formula  symmetry  case  functional  remark  result
Sc2In2S  R-3m  -1.5% uniaxial strain along [11-20]  PBEsol  -  lowest zone-center optical phonon frequency (negative if imaginary) 47.41 cm^-1
monoclinic Ag3ScAs2O8  C2/m  at 4 GPa  HSE06  doubtful: two programs disagree under PBEsol  calculated band-gap energy 2.71 eV
Au3SnSb2  Fmmm  -  r²SCAN-L  -  calculated band-gap energy 0.00 eV
RbCdYBr5Cl  P1  +1% uniaxial strain along [001]  HSE06+BSE  -  electron–hole binding energy of the lowest direct excitonic state 0.987 eV; optical gap (lowest bright exciton) 3.683 eV; 589 nm refractive index with excitonic contributions included 1.943